Crystal  Space group  Case  Method  Remark  ΔEf [eV/atom]  experiment
TiZrSnS6  -  two-dimensional structure  r2SCAN  doubtful: it includes the strain energy of another functional's geometry  -1.21  -
Hf2Se3S  Cm  -  PET-MAD-S 1.6+D3(BJ) (machine-learned potential)  -  -1.63  -
Li2ClF  P4/mmm  -  r2SCAN+D3(BJ)  doubtful: it includes the strain energy of another functional's geometry  -2.48  -
cristobalite silica  P41212  -  r2SCAN  -  -3.01  formation enthalpy -909 kJ/mol (α-cristobalite, 298 K)
Al2HfMoO8  Cm  -  r2SCAN  -  -3.00  -
SnCuO2  P4mm  two-dimensional structure, 1L  MACE-MPA-0 (machine-learned potential)  doubtful: it includes the strain energy of another functional's geometry  -0.96  -
covellite copper monosulfide  P63/mmc  -  PET-MAD-S 1.6 (machine-learned potential)  -  -0.30  formation enthalpy -53 kJ/mol (hexagonal)
Bi2Sb2As3Br3  Cm  two-dimensional structure, 1L  PET-MAD-S 1.6 (machine-learned potential)  doubtful: it includes the strain energy of another functional's geometry  -0.22  -
Li4Mg2AuGa  R3m  -  WC  doubtful: it includes the strain energy of another functional's geometry  -0.34  -
ordered Sn0.375Si0.625  P-43m  -  PBE  -  0.14  -
BaPb3  R-3m  -  PET-OMAD-S (machine-learned potential)  -  -0.41  formation enthalpy -176 kJ/mol
SnSb2Se2Te2  R3m  -  r2SCAN+rVV10  doubtful: it includes the strain energy of another functional's geometry  -0.24  -
Li2RhPtGa4  R-3m  -  PBE  -  -0.58  -
PtPdSi  I-4m2  -  vdW-DF-cx  doubtful: it includes the strain energy of another functional's geometry  -0.60  -
rock-salt scandium bismuthide  Fm-3m  -  vdW-DF-cx  -  -0.73  -
titanium(III) oxychloride  Pmmn  -  LDA  doubtful: it includes the strain energy of another functional's geometry  -2.67  formation enthalpy -180 kcal/mol (298 K)
Ag2Cr3Se4S2Te  P3  -  PBEsol  -  -0.36  -
ordered Sn0.5Ge0.5O2  P-421m  -  SevenNet-l3i5+D3(BJ) (machine-learned potential)  -  -1.70  -
Heusler LiAg2In  -  -  PBE  -  -0.23  -
Cs2Cd2Cl3Br3  P-6m2  -  PBEsol  doubtful: it includes the strain energy of another functional's geometry  -1.47  -
Co3Fe  Pm-3m  -  LDA  doubtful: it includes the strain energy of another functional's geometry  0.07  -
Al2In2PAs2Sb  Pmm2  -  MACE-MPA-0 (machine-learned potential)  -  -0.30  -
InP  P4/nmm  -  MACE-MPA-0 (machine-learned potential)  doubtful: it includes the strain energy of another functional's geometry  0.16  InP (F-43m): formation enthalpy -22 kcal/mol
Sn8Ge4PbSi3  P3m1  -  PBEsol  -  0.17  -
SbAs3P3I3  -  two-dimensional structure  PBE  -  0.01  -
SrCaSTe  R3m  -  PBEsol  doubtful: it includes the strain energy of another functional's geometry  -1.90  -
LaNi2Ge2  I4/mmm  -  LDA  doubtful: it includes the strain energy of another functional's geometry  -0.73  -
ordered MoS1.75Se0.25  P3m1  -  PBE+D3(BJ)  -  -0.96  -
BiSbSeTe2  R3m  two-dimensional structure, 1L  PBE+D3  doubtful: it includes the strain energy of another functional's geometry  -0.17  -
ordered Sn0.125Si0.875C  R3m  -  SevenNet-0 (machine-learned potential)  -  -0.07  -
ordered W0.5Mo0.5Se2  C2/m  -  PBE+D3(BJ)  -  -0.62  -
MnFe6  C2/m  -  PBEsol  doubtful  0.06  -